Calculated properties

The band of the N-C stretch of CH3 bonded to N (mixed with the C-C stretch of CH3 bonded to C; rock of CH3 bonded to C; 4 modes per cell) at the reacting site after the step Hf(NEtMe)4 → Hf(NEtMe)3* + NEtMe* on bare α-quartz SiO2(0001), closed by siloxane bridges (1.4 nm² per periodic cell) was studied in r²SCAN+rVV10 (remark: not checked against measurements; the product may have lower forms), where its IR band intensity per simulation cell (electric field along the surface normal) equals 21 km/mol. Within r²SCAN+rVV10, the band of the symmetric Si-H stretch of SiH2 bonded to Ge and Si (one mode per cell) at the reacting site after the step Si2H6(g) → Si2H5* + H* (at the two atoms of one dimer (bare Si and bare Ge)) on otherwise H-covered Si(001)-2×1 (2.4 nm² cell) (remark: not checked against measurements; this method's intensities are noisy on Si and Ge, and weak ones by twofold or more; the product may have lower forms) is found to have an IR band intensity per simulation cell (electric field along the surface normal) of 1.8 km/mol. Within rev-vdW-DF2, the band of the O-H stretch of OH bonded to two Al (5 modes per cell) at the reacting site after the step O-H* + HfI4 → O-HfI3* + HI on hydroxylated α-Al2O3(0001) slab bearing 15.3 bridging OH per square nanometer of surface (1.4 nm² per periodic cell) (remark: not checked against measurements; the product may have lower forms) is found to have an IR band intensity per simulation cell (electric field along the surface normal) of 230 km/mol. The band of the antisymmetric N-H stretch of weakly hydrogen-bonded NH2 bonded to Si (5 modes per cell) at the reacting site before the step N-H* + Hf(NEtMe)4 → N-Hf(NEtMe)3* + HNEtMe on β-Si3N4(0001) (NH2: 6.0 nm⁻², NH: 6.0 nm⁻²) (1.5 nm² per periodic cell) was studied in rev-vdW-DF2 (remark: not checked against measurements), where its IR band intensity per simulation cell (electric field along the surface normal) equals 18 km/mol. Within r²SCAN+rVV10, the band of the symmetric C-H stretch of CH3 bonded to N (2 modes per cell) at the reacting site after the step O-H* + SiMe2(NMe2)2 → O-SiMe2(NMe2)* + HNMe2 on HfO2(-111) (monoclinic, hydroxylated, terminal OH 2.3/nm², bridging OH 2.3/nm²) (1.3 nm² per periodic cell) (remark: not checked against measurements; the product may have lower forms) is found to have an IR band intensity per simulation cell (electric field along the surface normal) of 41 km/mol. The band of the symmetric Si-C stretch of CH3 bonded to Si (one mode per cell) at the reacting site after the step Ge-H* + SiMe3(NMe2) → Ge-SiMe3* + HNMe2 on Ge(100)-(2×1)-H phase with all dimers doubly occupied as H–Ge–Ge–H (1.3 nm² per periodic cell) was studied in r²SCAN+rVV10 (remark: not checked against measurements; this method's intensities are noisy on Si and Ge, and weak ones by twofold or more; the product may have lower forms), where its IR band intensity per simulation cell (electric field along the surface normal) equals 6.2 km/mol. Within r²SCAN+rVV10, the band of the antisymmetric deformation of CH3 bonded to N (the higher in wavenumber of 2 such; 2 modes per cell) at the reacting site after the step SiMe3(NMe2) → SiMe3* + NMe2* on bare AlN(10-10) (0.9 nm² per periodic cell) (remark: not checked against measurements; the product may have lower forms) is found to have an IR band intensity per simulation cell (electric field along the surface normal) of 3.0 km/mol.